DFT results

Bi1.467Sb0.533Te3 (R-3m), random alloy by r2SCAN+rVV10 → formation energy per atom -0.2 eV atom⁻¹
tetragonal CoCaP (#129) by r2SCAN+rVV10 → formation energy per atom -0.8 eV atom⁻¹
LuCo0.75Ni0.25O3 (#62), random mixed crystal by r2SCAN+U → formation energy per atom -2.5 eV atom⁻¹
LaSc0.875Ti0.125O3 (#62), random mixed crystal by r2SCAN+U → formation energy per atom -3.9 eV atom⁻¹
Ti4Mn2N (Fd-3m) by r²SCAN → formation energy per atom -0.7 eV atom⁻¹
orthorhombic MoCoTeO6 (#18) by r2SCAN+U+rVV10 → formation energy per atom -1.5 eV atom⁻¹
rhombohedral HfMgN2 (#166) by r²SCAN → formation energy per atom -1.7 eV atom⁻¹
rhombohedral Ba3As2O8 (#166) by r²SCAN → formation energy per atom -2.5 eV atom⁻¹ [experiment: formation enthalpy = -3421.7 kJ/mol, or -2.728 eV/atom (298.15 K)]
YTa2N4 (Cmcm) by r²SCAN → formation energy per atom -1.6 eV atom⁻¹
Rh0.254Ir0.746 (#225), random mixed crystal by r²SCAN → formation energy per atom 0.0 eV atom⁻¹
rhombohedral ordered Mg0.75Zn0.25Cl2 (#166) by r2SCAN+rVV10 → formation energy per atom -2.0 eV atom⁻¹
Ta2NiS6 (C2/m) by r2SCAN+rVV10 → formation energy per atom -1.0 eV atom⁻¹
Heusler MnNi2Sb (#225) by r²SCAN → formation energy per atom -0.2 eV atom⁻¹
Ta2V0.083Ni0.917O6 (P42/mnm), random alloy by r2SCAN+U → formation energy per atom -2.8 eV atom⁻¹
rhombohedral InScTe2 (#160) by r2SCAN+rVV10 → formation energy per atom -1.0 eV atom⁻¹
Cd0.255Zn0.745S (#216), random mixed crystal by r²SCAN → formation energy per atom -0.9 eV atom⁻¹